Simulation summary

Cu [Fm3̄m], pair of substitutional Mo and S atoms on the Cu sublattice, 2.38 Å pair in a 108-site cell, parent sites 2.53 Å apart, 4 host atoms common to both first shells | DFT (r2SCAN) | shortest sulfur-copper distance: 2.49 Å | off-centre shift of sulfur relative to its lattice site: 0.08 Å